DFT results

HfTaC2 (Fd-3m) was studied in r2SCAN meta-GGA, where its net magnetization equals 0.00 μ_B/atom. Cs2GeCl2F2 (Pnma) was studied in r2SCAN+rVV10, where its net magnetization equals 0.00 μ_B/atom. Within r2SCAN meta-GGA, Rb3K3BaHfNb6O21 (R3) is found to have a net magnetization of 0.00 μ_B/atom. RbInAs4 (C2) was studied in r2SCAN+rVV10, where its net magnetization equals 0.00 μ_B/atom.